{"compound": "La2PtSe", "space_group": "No. 194", "method": "r2SCAN", "average DOS within approximately ±0.2 eV of the Fermi level [states/eV per atom]": 0.473}
{"compound": "CaPt2GaSn", "space_group": "P4/nmm", "method": "PBEsol", "average DOS within approximately ±0.2 eV of the Fermi level [states/eV per atom]": 0.534}
{"compound": "orthorhombic nickel monosilicide", "space_group": "No. 62", "method": "HSEsol", "average DOS within approximately ±0.2 eV of the Fermi level [states/eV per atom]": 0.181}
{"compound": "RuPtO4", "space_group": "No. 14", "system": "(010) facet, 6.7 Å thick", "method": "TM", "average DOS within approximately ±0.2 eV of the Fermi level [states/eV per atom]": 0.796}
{"compound": "FeIr4Zn", "system": "(110) film, about 8 Å thick, with Mn for the outermost Fe", "method": "HSE06", "average DOS within approximately ±0.2 eV of the Fermi level [states/eV per atom]": 0.552, "DOS spin polarization near EF [%]": -1.84, "maximum site-projected spin moment [μ_B]": 4.146}
{"compound": "HfTa2Nb2C5", "space_group": "C2/m", "system": "(100) surface, 10.6 Å film", "method": "PBEsol", "average DOS within approximately ±0.2 eV of the Fermi level [states/eV per atom]": 0.385}
{"compound": "Hf4NbC2N3", "space_group": "Cm", "system": "(010) surface, 6.8 Å film", "method": "r2SCAN", "remark": "doubtful", "average DOS within approximately ±0.2 eV of the Fermi level [states/eV per atom]": 0.276}
{"compound": "LuVO3", "space_group": "Pnma", "system": "(100) surface, 8.3 Å film", "method": "PBEsol", "average DOS within approximately ±0.2 eV of the Fermi level [states/eV per atom]": 0.524, "DOS spin polarization near EF [%]": 99.99}
{"compound": "CaAg2Ga", "space_group": "R-3m", "method": "MGGAC", "average DOS within approximately ±0.2 eV of the Fermi level [states/eV per atom]": 0.373, "average band velocity magnitude at EF [10⁵ m/s]": 8.325}
{"compound": "SrLa5Au6", "space_group": "No. 65", "system": "(010) facet, 7.9 Å thick", "method": "SG4", "average DOS within approximately ±0.2 eV of the Fermi level [states/eV per atom]": 0.950}
{"compound": "RuBiAs", "space_group": "P21/c", "system": "(010) surface, 12.9 Å film", "method": "PBEsol", "average DOS within approximately ±0.2 eV of the Fermi level [states/eV per atom]": 0.545}
{"compound": "Co2Ni2GeSi3", "space_group": "Fmm2", "system": "(110) surface, 4.4 Å film", "method": "HSE06", "average DOS within approximately ±0.2 eV of the Fermi level [states/eV per atom]": 0.190, "maximum site-projected spin moment [μ_B]": 1.550}
{"compound": "CaHf2Ir2", "space_group": "No. 139", "system": "(100) facet, 6.6 Å thick", "method": "vdW-DF-cx", "average DOS within approximately ±0.2 eV of the Fermi level [states/eV per atom]": 0.834}
{"compound": "Hf2TiC2", "space_group": "No. 12", "system": "(100) facet, 9.5 Å thick", "method": "HSE06", "average DOS within approximately ±0.2 eV of the Fermi level [states/eV per atom]": 0.410}
{"compound": "Cu2In2Sb", "space_group": "No. 12", "system": "(100) facet, 8.6 Å thick", "method": "PBEsol", "average DOS within approximately ±0.2 eV of the Fermi level [states/eV per atom]": 0.513}
{"compound": "PdZn8", "space_group": "No. 139", "method": "LDA", "average DOS within approximately ±0.2 eV of the Fermi level [states/eV per atom]": 0.233}